Computed values

Pb_Hf at the 180° domain wall on (010) in polar orthorhombic Hf₀.₅Zr₀.₅O₂ (space group Pca2_1) (X_2^- mode changes sign across the DW, polar layers unshifted (locally Pbca), [001] layered cation ordering, q = 0, site (0, 0, 0) in the nonpolar reference cell, 1 defect/53 Å² of DW) was studied in r2SCAN+rVV10, where its smallest Pb bond length, most stable domain-wall configuration equals 2.10 Å, its AIM charge of Pb (Bader partitioning) at its optimal site at the domain wall equals 2.22 e, its distance from Pb to its nearest bonded neighbour in the preferred domain equals 2.09 Å and its Bader atomic charge of Pb in the domain where it is most stable equals 2.23 e.